Simulation summary

Q: What does PBEsol give for orthorhombic Pt4NiCo5 [No. 65]?
A: The bulk modulus is 249 GPa.